First-principles data

r2SCAN meta-GGA gives an O atom (bonded to 3 In and 1 Zn; 3.93 Å from the defect) at an O vacancy (charge +2; the missing O was bonded to 1 In and 3 Zn; nearest metals Zn at 2.0 Å, Zn at 2.0 Å, Zn at 2.3 Å, In at 2.7 Å and In at 3.3 Å) in a-InZnO (In:Zn = 2:1) (remark: not checked against measurements; a learned potential made the glass; without the cell's charged background, about 0.2 eV higher per unit of positive charge; with the core hole its sign may differ) an initial-state O 1s core-level shift (CLS) from the mean O binding energy in the defect-free film of -0.14 eV and an initial-state chemical shift of the O 1s XPS binding energy from the same atom's defect-free value of -0.02 eV. rev-vdW-DF2 gives the SiSiSi/Rh(211) adsorption system (remark: an adsorbate's atoms are at most weakly bonded to each other) a net charge of the adsorbed species by Bader analysis of 1.91 e, an adsorption-induced work function shift Δφ for a surface area of 1.07 nm² per adsorbate of 0.04 eV and a highest harmonic wavenumber of the adsorbate of 292 cm^-1. harmonic transition-state theory on r2SCAN+rVV10//rev-vdW-DF2 predicts that the decomposition of surface-bound SiCl2SiCl3 to surface-bound SiCl3 and SiCl2 on silicon-terminated NiSi2(111) (remark: the same calculation in rev-vdW-DF2 missed its lab check on barriers; further bonds break past the saddle) has a log10 k_fwd (s⁻¹) at 200 °C of 5.2, a log10 k_fwd (s⁻¹) at 300 °C of 6.5, a log10 k_fwd (s⁻¹) at 400 °C of 7.5 and a log10 of the backward rate constant in site⁻¹ s⁻¹ at 300 °C and unit coverages of 4.1. r2SCAN meta-GGA gives Si_Ga in GaN (charge +1, C3v symmetry, local vibrational mode: the 3rd highest of 5, mainly a stretch of N-Si) (remark: may lie within the host's longitudinal optical band) a normalized kinetic energy distribution (KED) weight in the mode for a neighboring N atom 1.79 Å away from the defect's Si of 0.57 and a KE(defect Si)/KE(mode) of 0.17. scalar-relativistic Hartree-Fock predicts that the Ar–Zn pair (neutral atoms, isolated) (collision: head-on, energy: CM frame, electronic state: lowest found) (remark: not checked against measurements) has a classical turning point at 1000 eV of 0.508 Å and a classical turning point at 3000 eV of 0.337 Å. DFT (PBEsol) gives wurtzite Al0.67Sc0.33N with Y on 8.33% of the cation sites ((0001) film at 0% biaxial strain, one quasi-random Al28Sc16Y4N48 cell, single domain) (remark: not checked against measurements) a C11 of 265 GPa, a C12 of 147 GPa, a C13 of 131 GPa, a C33 of 172 GPa and a C44 of 92 GPa. r2SCAN+rVV10 gives the etch step Cl2(g) → Cl (on the site's neighbour Ge and the site's own Ge) + Cl (on the site's own Ge), with the surface's Ge-Ge parted (the first reaction of Cl2 near the Ge-Si back bond of (*Ge)(*Si)GeCl2; once the site has reacted with 1 Cl2) on Si0.5Ge0.5(100)(2×1) with two Cl per dimer (one on each atom) (at a site with one Ge that starts bonded to Cl at 2.18, Cl at 2.27, Si at 2.44 and Ge at 2.52 Å, 1.22 nm² cell) (remark: includes the strain of a crowded layer; one random arrangement of the alloy) a change in surface-normal dipole per cell at the TS vs. the pre-reaction surface (outward positive) of -0.03 e Å, a transition-state Hirshfeld charge of the reacting germanium atom of 0.19 e and a μ⊥(products adsorbed) − μ⊥(initial surface) per cell, positive toward the vacuum of -0.16 e Å. rev-vdW-DF2 gives the reaction Ti(CH3)Cl3(g) + 5 Al(CH3)2Cl(g) + 7/2 H2(g) → TiAl(s) + 4 Al(CH3)Cl2(g) + 7 CH4(g) (remark: this method missed its lab check, putting depositions too far uphill) a reaction energy (electronic) of -4.75 eV, a Gibbs reaction energy at 200 °C, all gases at 1 bar each of -4.34 eV, a Gibbs reaction energy at 300 °C, all gases at 1 bar each of -4.36 eV and a Gibbs reaction energy at 400 °C, all gases at 1 bar each of -4.38 eV. DFT-LDA gives P21/c-phase Hf0.75Zr0.25O2 with an uncompensated oxygen-vacancy concentration of 4.69% of oxygen sites (unstressed, disorder represented by a single Hf24Zr8O61 quasirandom cell) (remark: not checked against measurements) a total energy relative to the ferroelectric orthorhombic phase (Pca21) of -33.3 meV per formula unit. PBEsol (partly with r2SCAN force constants) + T-matrix and Boltzmann transport predicts that Sc on In's site in bixbyite In2O3 [Ia-3] (C2-symmetric In site, neutral) (remark: the same calculation in r2SCAN missed its lab check) has a κ_lat(300 K) at a defect concentration of 1×10¹⁷ cm⁻³ of 12.8 W/m·K, a phonon thermal conductivity at 300 K and a defect density of 1 × 10¹⁸ cm⁻³ of 12.8 W/m·K, a lattice thermal conductivity at 300 K for a defect concentration of 1 × 10¹⁹ cm⁻³ of 12.8 W/m·K, a phonon thermal conductivity at 300 K and a defect density of 1 × 10²⁰ cm⁻³ of 12.4 W/m·K and a lattice thermal conductivity at 300 K for a defect concentration of 1 × 10²¹ cm⁻³ of 10.3 W/m·K. rev-vdW-DF2 predicts that the dissociation of adsorbed (CH3)3CNH2 into adsorbed CH3C(CH2)(CH3)NH2 and H on Ru(0001) (remark: not checked against measurements) has a reaction energy E_rxn, non-interacting separate adsorbates of -0.31 eV. optB88-vdW//r2SCAN+rVV10 predicts that the reaction O-H* + MoCp2H2 → O-MoH(C5H5)2* + H2 (MoCp2H2 = bis(cyclopentadienyl)dihydridomolybdenum) on amorphous TiO2 with 4.1 OH per nm² (1.46 nm² cell) (remark: not checked against measurements; one patch of a glass that a learned potential made) has a reaction energy before product desorption, relative to the separated reactants of -0.83 eV, an overall reaction energy, separated reactants to separated products of -0.75 eV and an energy cost of desorbing the volatile by-product of 0.08 eV. PBEsol on r2SCAN geometries predicts that zirconium on an indium site at an antiphase domain boundary lying on (110) in InAs [F-43m] (after a lateral shift from the ideal structure, charge state +1) (remark: not checked against measurements; the reference site may not be converged) has an E_seg at the site nearest the fault plane, negative for binding of 0.803 eV and an E_seg at the most stable site near the fault, negative for binding of 0.009 eV. r2SCAN meta-GGA gives a Ga atom (bonded to 5 O; 3.18 Å from the defect) at interstitial H (charge -1; as H on metal; nearest metals Ga at 1.6 Å, In at 2.5 Å, In at 2.8 Å, In at 3.1 Å and Ga at 3.2 Å) in amorphous InGaZnO4 (remark: such values missed their lab check; a learned potential made the glass; usually not the lowest form at this charge) a ⁷¹Ga QCC (C_Q) of -6.2 MHz and a η (EFG) of 0.78. a collision-limit estimate on CCSD(T)//PBE0-D3(BJ) gives the gas-phase reaction GeH2(CO) → GeH2 + CO (remark: not checked against measurements) a log10 of the upper limit to the high-pressure-limit rate constant (s⁻¹) at 200 °C of 9.7, a log10 of the upper limit to the high-pressure-limit rate constant (s⁻¹) at 300 °C of 10.9 and a log10 of the upper limit to the high-pressure-limit rate constant (s⁻¹) at 400 °C of 11.7. B3LYP-D4/C-PCM predicts that Si–O bond cleavage by HF in the low-k organosilicate cluster model Si(CH3)2F-OSiH3 in aqueous solution (3 extra explicit H2O, [etchant] = 1 M, associative pathway) (remark: this method missed its lab check) has a free-energy increase ΔG at 25 °C between the two states identified by ωB97M-V as setting the barrier of 82.4 kJ mol⁻¹. r2SCAN meta-GGA gives Si replacing Mo at the peak of the γ-surface path for a 1/2[1-11] displacement on (110) in Mo [Im-3m] (remark: not checked against measurements) an E_seg at the site nearest the fault plane, negative for binding of -0.635 eV and a change in fault energy per 1% of sites, estimated for a dilute random solid solution of -25.7 mJ/m². optB88-vdW//rev-vdW-DF2 gives CH3CH2CH on Si-terminated TaSi2(10-12) (remark: the same calculation in rev-vdW-DF2 missed its lab check) an E_f (vs. CH4(g), H2(g)) of 1.70 eV. r2SCAN+rVV10 gives one N2 molecule in a-Al2O3 (remark: not checked against measurements; a learned potential made the glass; for the intact gas, which may also react with the glass; in some cells a lower path may be missing, or the gas is partly an ion, which semilocal DFT favours, or one of the path's saddles is unconfirmed, so the barrier may be too low, or the gas only turns or shifts at the saddle) a median permeation activation energy EP (5 cells, maximum along the most favorable pathway through the glass, measured from the free gas) of 5.05 eV, an E_perm incl. ZPE (top of easiest path through the glass vs. free gas, median of 5 cells) of 5.13 eV, a migration barrier from the lowest-energy site to the highest saddle point on the most favorable path through the glass, median across 5 simulation cells of 4.32 eV and a migration energy Em including zero-point energy (highest point of the easiest path across the glass, relative to the most stable site, 5-cell median) of 4.33 eV. RPBE gives Ti at the Σ13 (510) symmetric tilt grain boundary about [001] in fcc Cu (1 solute atom per 0.98 nm²) (remark: only its sign in r2SCAN was checked against measurements) a ΔW_sep per solute atom (Rice-Wang), solute at the most stable site of either fracture surface, negative for embrittlement of 0.41 eV. r2SCAN + T-matrix and Boltzmann transport predicts that In_C in beta-SiC (charge state +2, 3 unpaired electrons, free-carrier scattering neglected, defect concentration 1 × 10²⁰ cm⁻³) (remark: this method missed its lab check on dopants that give free carriers; the defect's scattering is probably a little low; leaves out scattering by the defect's spin or reorientation) has a mean phonon-defect scattering rate τ⁻¹ at 2 THz from the force-constant perturbation VK alone of 0.24 ns⁻¹, a mean phonon-defect scattering rate τ⁻¹ at 3 THz from the force-constant perturbation VK alone of 1.3 ns⁻¹, a mean phonon-defect scattering rate τ⁻¹ at 4 THz from the force-constant perturbation VK alone of 5.9 ns⁻¹, a mean phonon-defect scattering rate τ⁻¹ at 6 THz from the force-constant perturbation VK alone of 270 ns⁻¹, a mean phonon-defect scattering rate τ⁻¹ at 8 THz from the force-constant perturbation VK alone of 160 ns⁻¹ and a mean phonon-defect scattering rate τ⁻¹ at 12 THz from the force-constant perturbation VK alone of 120 ns⁻¹. r2SCAN meta-GGA gives a Zn atom (bonded to 4 O; 2.76 Å from the defect) at an O vacancy (charge 0; the missing O was bonded to 1 Ga and 2 Zn; nearest metals Ga at 1.6 Å, Zn at 1.6 Å, Zn at 2.8 Å, Zn at 3.0 Å and Zn at 3.3 Å) in amorphous mixed oxide of indium, gallium and zinc in the atomic proportions 2:1:1 (remark: such values missed their lab check; a learned potential made the glass) a zinc-67 quadrupolar coupling C_Q of 19.8 MHz and a η (EFG) of 0.75. ωB97M-V/SMD//B3LYP-D4 predicts that the aqueous oxidation of the Si-Si bond of Si(OH)-Si across the dimer of a nine-atom cage cut from Si(100) and capped with H (a cluster model of silicon) by peracetic acid (3 additional explicit water molecules, 1 M etchant, stepwise oxidation) (remark: this method missed its lab check) has a complexation free energy at 25 °C (reactant complex minus separated reactants) of 11.4 kJ mol⁻¹, a Gibbs free energy of the intermediate (adduct) relative to the separated reactants at 25 °C of 72.0 kJ mol⁻¹, a ΔG(isolated reactants → TS2) at 25 °C (Si-O forms while Si-Si and O-O break in TS2) of 77.6 kJ mol⁻¹ and a relative Gibbs energy of the post-reaction complex (25 °C, separated reactants as zero) of -496.1 kJ mol⁻¹. HSE06+rVV10 on r2SCAN+rVV10 geometries predicts that one Au atom on suspended single-layer h-BN with a double vacancy (remark: the same calculation in r2SCAN+rVV10 missed its lab check) has a binding strength at the deepest site, measured from the isolated atom (positive if bound) of 5.79 eV, a penetration transition-state energy vs. free atom of -5.69 eV, a ΔE_min (ref. adatom on pristine sheet) of -5.47 eV and an ETS for penetration vs. adatom on the pristine sheet of -5.37 eV. dielectric-dependent range-separated hybrid r2SCAN predicts that Mg substitutional at the W site of freestanding single-layer 2H-WSe2 (remark: such values missed their lab check) has a (2−/1−) CTL above the VBM of 2.30 eV, a (2−/1−) CTL below the CBM of 0.27 eV and an ε(-1/-2) − E_vac of -3.46 eV. ωB97X-D3(BJ) predicts that the InClF2···Al(CH3)2F product complex formed by gas-phase ligand exchange between InF3 and Al(CH3)2Cl (multiplicity = 1) has an Al-F internuclear distance for the bond formed in going from reactants to products of 1.66 Å and an aluminum-fluorine bond order from Mayer analysis for the bond that the reaction forms of 1.10. HSE06 hybrid DFT gives an O vacancy near the interface of SiO2 on 4H-SiC(11-20) (4.7 Å into the amorphous SiO2 from interface 2, at a site bonded to 2 Si) (remark: one site in one model; a metastable level; not converged with the cell's size; this method missed its lab check; includes rebonding) an offset ΔQ of the potential energy minima in the configuration coordinate diagram, +2/+1 of 12.5 amu^½ Å. a collision-limit estimate on ωB97M(2)//PBE0-D3(BJ) gives the gas-phase reaction BBr → B + Br (remark: not checked against measurements) a log10 of the upper limit to the high-pressure-limit rate constant (s⁻¹) at 200 °C of -31.6, a log10 of the upper limit to the high-pressure-limit rate constant (s⁻¹) at 300 °C of -23.4 and a log10 of the upper limit to the high-pressure-limit rate constant (s⁻¹) at 400 °C of -17.6. B2GP-PLYP-D3(BJ)//ωB97X-D3(BJ) gives electron-impact cracking of TeOBr2 gas to TeOBr⁺ + Br + 2e⁻ (remark: not checked against measurements) a thermodynamic threshold (T = 0 K) of 10.92 eV. r2SCAN meta-GGA predicts that self-trapped holes (a peroxide at charge +2) in amorphous Ga-Zn oxide (Ga:Zn = 5:1) (on atoms within a few Å of an O site at the top of the valence band, originally bonded to Ga at 1.81 Å, Zn at 1.88 Å, Zn at 1.96 Å, Fermi level at the conduction band minimum, against the perfect film) (remark: a learned potential made the glass; not checked against measurements, and a related check on crystals missed; one site in one model; the holes would rather be in the valence band) has an E^f (q = +2) of 4.97 eV. rev-vdW-DF2 gives cyclo-CH(SiH3)CHCHCHCH/CoSi(100) (Co/Si termination) (remark: this method missed its lab check on binding energies; some starts fell apart, so it may be short-lived) a Gibbs free energy change on adsorption (harmonic) at 200 °C and 10 Pa of -0.71 eV, a Gibbs free energy change on adsorption (harmonic) at 300 °C and 10 Pa of -0.42 eV and a Gibbs free energy change on adsorption (harmonic) at 400 °C and 10 Pa of -0.13 eV. scalar-relativistic r2SCAN predicts that the Ir–Au pair (neutral atoms, isolated) (lowest electronic state identified) has a highest occupied molecular orbital energy at a separation of 1.6 Å of -4.70 eV, a highest occupied molecular orbital energy at a separation of 1.8 Å of -4.86 eV, a highest occupied molecular orbital energy at a separation of 2 Å of -4.74 eV, a highest occupied molecular orbital energy at a separation of 2.2 Å of -4.94 eV and a highest occupied molecular orbital energy at a separation of 2.4 Å of -5.09 eV.